DFT results

Pb3ZrTi2O9 (space group Pm), +1.2% biaxial strain in the (001) plane / DFT (PBEsol) / maximum distance from O to its first-shell neighbors 2.223 angstrom / lattice strain perpendicular to the (001) planes -0.944 %
Ba3ZrTi2O9 (space group Pmm2), at 5 GPa / DFT (PBEsol) / maximum distance from O to its first-shell neighbors 2.108 angstrom / volumetric strain -3.144 %
CrMnO4 (space group Cmmm) / DFT (PBE) / maximum distance from O to its first-shell neighbors 1.916 angstrom
NbO2 (space group Pbca) / DFT (PBE) / maximum distance from O to its first-shell neighbors 2.209 angstrom
TiWO5 (space group Pmn21), +1% biaxial strain in the (001) plane / DFT (PBEsol) / maximum distance from O to its first-shell neighbors 2.005 angstrom / lattice strain perpendicular to the (001) planes -0.778 %
HfZrO4 (space group Pmmn), +0.75% biaxial strain in the (001) plane / r2SCAN meta-GGA / maximum distance from O to its first-shell neighbors 2.078 angstrom / lattice strain perpendicular to the (001) planes -0.304 %
SrY2CoO5 (space group Immm), -1.2% biaxial strain in the (001) plane / DFT (PBEsol) / maximum distance from O to its first-shell neighbors 2.349 angstrom / lattice strain perpendicular to the (001) planes 0.764 %
LiLa2TaO6 (space group P21/c), +1% biaxial strain in the (001) plane / DFT (PBEsol) / maximum distance from O to its first-shell neighbors 2.458 angstrom / lattice strain perpendicular to the (001) planes -0.913 %
Pb2SbVO6 (space group Pmm2), +0.5% uniaxial strain along [010] / DFT (PBEsol) / maximum distance from O to its first-shell neighbors 2.118 angstrom / avg. transverse strain εT -0.197 %
MgZn5O6 (space group Cm), -2.25% biaxial strain in the (001) plane / DFT (PBE) / maximum distance from O to its first-shell neighbors 2.006 angstrom / lattice strain perpendicular to the (001) planes 2.467 %
VNbO4 (space group Cmmm), -1.5% uniaxial strain along [100] / DFT (PBEsol) / maximum distance from O to its first-shell neighbors 2.007 angstrom / avg. transverse strain εT 0.325 %
Ta2O5 (space group Pmm2), +1.6% uniaxial strain along [010] / DFT (PBE) / maximum distance from O to its first-shell neighbors 2.150 angstrom / avg. transverse strain εT -0.239 %
HfTiZr2O8 (space group P-1), -1.5% biaxial strain in the (001) plane / r2SCAN meta-GGA / maximum distance from O to its first-shell neighbors 2.126 angstrom / lattice strain perpendicular to the (001) planes 1.213 %
Al2TaNbO8 (space group Cm), -1.2% biaxial strain in the (010) plane / DFT (PBE) / maximum distance from O to its first-shell neighbors 2.167 angstrom / lattice strain perpendicular to the (010) planes 0.788 %
SiO2 (space group Pna21), -3% uniaxial strain along [001] / DFT (PBE) / maximum distance from O to its first-shell neighbors 1.626 angstrom / avg. transverse strain εT 0.154 %
orthorhombic perovskite BaTiO3, -2% biaxial strain in the (100) plane / DFT (PBEsol) / maximum distance from O to its first-shell neighbors 2.009 angstrom / lattice strain perpendicular to the (100) planes 1.357 %